We ran r²SCAN on MnAsS (P2₁/c) and found that its magnetic moment per atom is 0.00 μB per atom. When AlZn₃Ir₂Ca₂ (Cm) is calculated with r²SCAN, the Ca 3d projected DOS at the Fermi level (states/eV per Ca atom) is 0.35, the Ir 5d projected DOS at the Fermi level (states/eV per Ir atom) is 0.43, the Zn 3d projected DOS at the Fermi level (states/eV per Zn atom) is 0.011 and the Al 3p projected DOS at the Fermi level (states/eV per Al atom) is 0.56. We ran r²SCAN on Ir₅ZrP (P4/mmm) and found that its ΔE_f is -0.66 eV atom⁻¹. When ZnMg₁₄CuO₁₆ (Pmmm) is calculated with r²SCAN, the d_NN(Cu–O) is 2.02 Å, the d_NN(Mg–O) is 2.03 Å and the d_NN(Zn–O) is 2.10 Å. We ran r²SCAN on Ni₇Mg₂ (C2/m) and found that its second-order elastic constant C11 is 252 GPa, its second-order elastic constant C12 is 107 GPa, its second-order elastic constant C13 is 88.3 GPa, its second-order elastic constant C22 is 243 GPa, its second-order elastic constant C23 is 82.0 GPa and its second-order elastic constant C33 is 284 GPa. When V₂P₃O₁₂ (P1̄) is calculated with r2SCAN+U, the E_above_hull is 25 meV per atom and the density ρ is 2.99 g cm⁻³. We ran r²SCAN on AlPt₂GdSi (P4/nmm) and found that its mean Bader charge on gadolinium atoms is 1.70 e, its mean Bader charge on platinum atoms is -2.24 e, its mean Bader charge on aluminum atoms is 1.86 e and its mean Bader charge on silicon atoms is 0.92 e. When MnSr₂AsO₆ (I4/m) is calculated with r2SCAN+U, the ΔE_f is -2.44 eV atom⁻¹. When Rb2LiPa2Se6 (C2/m) is calculated with r2SCAN+rVV10, the mean atomic volume is 32.4 A^3/atom. We ran r²SCAN on Ir₅Rh₂La₁₂ (C2/m) and found that its average Bader volume per La atom is 27.7 Å3, its average Bader volume per Rh atom is 30.7 Å3 and its average Bader volume per Ir atom is 37.5 Å3. When Bi₃Sn₃Sb (P1̄) is calculated with r2SCAN+rVV10, the Sn 5s PDOS per atom integrated over occupied states is 1.6, the occupied Sn 5s band center relative to the Fermi level is -6.94 eV, the Sn 5p PDOS per atom integrated over occupied states is 2.4, the occupied Sn 5p band center relative to the Fermi level is -3.04 eV, the Bi 6s PDOS per atom integrated over occupied states is 1.8 and the occupied Bi 6s band center relative to the Fermi level is -10.88 eV. We ran r2SCAN+rVV10 on Au₂GeV₂Se₄ (P2₁/c) and found that its V 3d PDOS per atom integrated over occupied states is 3.9, its occupied V 3d band center relative to the Fermi level is -2.11 eV, its Se 4p PDOS per atom integrated over occupied states is 4.4 and its occupied Se 4p band center relative to the Fermi level is -3.47 eV. When ThLiF₅ (I4₁/a) is calculated with r²SCAN, the G is 40.0 GPa, the modulus of elasticity in tension is 103 GPa, the Poisson ratio (ν) is 0.29, the density ρ is 5.89 g cm⁻³, the inverse volume compressibility is 82.6 GPa and the Ranganathan–Ostoja-Starzewski anisotropy index is 0.49. We ran r2SCAN+rVV10 on C14H14BrNO (P-1) and found that its d_NN(H–O) is 0.97 Å, its d_NN(C–H) is 1.08 Å, its distance between nearest carbon atoms is 1.35 Å, its d_NN(C–N) is 1.36 Å and its d_NN(H–Br) is 2.35 Å. We ran r²SCAN on CoThSi₃ (I4mm) and found that its Th 6d projected DOS at the Fermi level (states/eV per Th atom) is 0.30, its Th 5f projected DOS at the Fermi level (states/eV per Th atom) is 0.24, its Co 3d projected DOS at the Fermi level (states/eV per Co atom) is 0.35 and its Si 3p projected DOS at the Fermi level (states/eV per Si atom) is 0.15. We ran r²SCAN on MnMoV₆ (P4/mmm) and found that its d_NN(V–Mn) is 2.57 Å, its distance between nearest vanadium atoms is 2.57 Å and its d_NN(V–Mo) is 2.60 Å. We ran HSE on C10H6N2S3 (P21) and found that its calculated smallest direct band-gap energy E_g,dir is 3.13 eV and its calculated band gap with SOC is 2.61 eV. We ran r2SCAN+U on WFeLaO₆ (Pc) and found that its electric field gradient V_zz at W is -2.42 ×10²¹ V/m² and its asymmetry parameter of the electric field gradient at W is 0.29. We ran r2SCAN+U on Ta₂Ce₂O₇Cl₂ (C2/m) and found that its d_NN(Ta–O) is 1.91 Å, its d_NN(Ce–O) is 2.42 Å and its d_NN(Ce–Cl) is 2.89 Å. We ran r2SCAN+rVV10 on Bi₆In₂Ba₅ (Pbam) and found that its Ba 5p PDOS per atom integrated over occupied states is 6.0, its occupied Ba 5p band center relative to the Fermi level is -13.89 eV, its In 5s PDOS per atom integrated over occupied states is 1.2, its occupied In 5s band center relative to the Fermi level is -5.55 eV, its In 5p PDOS per atom integrated over occupied states is 2.0 and its Bi 6s PDOS per atom integrated over occupied states is 1.8. We ran r²SCAN on ScYSi (I4/mmm) and found that its m(Y) is 0.21 μB, its m(Sc) is 0.22 μB and its m(Si) is -0.05 μB. When Pt₈Y₃Sr (P3m1) is calculated with r²SCAN, the real relative permittivity (n² − k²) at 633 nm is -0.10 and the ε_2 at 633 nm is 20. When Al₂Ir₂CoCrZr₂ (P4̄m2) is calculated with r²SCAN, the absorptive part of the interband relative permittivity at 0.5 eV is 7.8, the absorptive part of the interband relative permittivity at 0.75 eV is 12, the absorptive part of the interband relative permittivity at 1 eV is 17, the absorptive part of the interband relative permittivity at 1.25 eV is 21, the absorptive part of the interband relative permittivity at 1.5 eV is 21 and the absorptive part of the interband relative permittivity at 2 eV is 17. When Mg2PdGa (P63/mmc) is calculated with r²SCAN, the absorptive part of the interband relative permittivity at 3 eV is 14 and the absorptive part of the interband relative permittivity at 5 eV is 4.7. When Ti₁₀Ge₃Sb₃ (P6̄2m) is calculated with r²SCAN, the average Bader volume per Ti atom is 12.6 Å3, the average Bader volume per Ge atom is 23.7 Å3 and the average Bader volume per Sb atom is 27.2 Å3. We ran r²SCAN on Cu2HfTe2Se (C2/m) and found that its electron DOS effective mass is 1.4 mₑ, its conduction band effective density of states N_c at 300 K is 4.2e+19 cm^-3, its spacing of the two lowest CBs is 0.37 eV, its m_h* is 0.36 mₑ, its valence-band density-of-states effective mass is 0.60 mₑ and its valence band effective density of states N_v at 300 K is 1.2e+19 cm^-3. We ran r²SCAN on CrVB₂ (Amm2) and found that its average Bader volume per V atom is 8.4 Å3, its average Bader volume per Cr atom is 9.2 Å3 and its average Bader volume per B atom is 8.4 Å3. When AuLi₂Sb (F4̄3m) is calculated with r²SCAN, the Au 5d PDOS per atom integrated over occupied states is 9.8, the occupied Au 5d band center relative to the Fermi level is -5.73 eV, the Sb 5s PDOS per atom integrated over occupied states is 1.7, the occupied Sb 5s band center relative to the Fermi level is -10.60 eV, the Sb 5p PDOS per atom integrated over occupied states is 4.3 and the occupied Sb 5p band center relative to the Fermi level is -4.02 eV. We ran r2SCAN+rVV10 on ZrSbSe₄ (C2/m) and found that its mean atomic volume is 26.8 A^3/atom. When Pt₂Pd₇Ba₃ (R3̄m) is calculated with r²SCAN, the mean imaginary part of the interband dielectric function from 800 to 2500 nm is 30. When VFe2Co (P4/mmm) is calculated with r²SCAN, the V 3d projected DOS at the Fermi level (states/eV per V atom) is 1.00, the Fe 3d projected DOS at the Fermi level (states/eV per Fe atom) is 0.96 and the Co 3d projected DOS at the Fermi level (states/eV per Co atom) is 0.40. When Sn₂SeS₃ (Pmn2₁) is calculated with r2SCAN+rVV10, the G is 21.6 GPa, the modulus of elasticity in tension is 53.5 GPa, the Poisson ratio (ν) is 0.24, the density ρ is 4.76 g cm⁻³, the inverse volume compressibility is 24.5 GPa and the Ranganathan–Ostoja-Starzewski anisotropy index is 5.1.